Formula, Symmetry, Case, Functional, Remark, Result, experiment
Mg4Zn3O7, R-3m, +3% uniaxial strain along [1-100], DFT (PBEsol), -, V/N 9.7 A^3/atom, -
Ga6Al2NP7, Pm, "+1.6% biaxial strain in the (100) plane, other dimensions held", PBE+D3(BJ), -, calculated minimum direct energy gap 0.690 eV, -
cubic diamond (carbon), -, -, WC, -, compression modulus 432 GPa, "bulk modulus 442 GPa (cubic, 298 K)"
CsHgBr3, I4/mcm, at 0.5 GPa, r2SCAN meta-GGA, doubtful: it includes the strain energy of another functional's geometry, enthalpy relative to the Pm-3m phase -0.70 meV atom⁻¹, -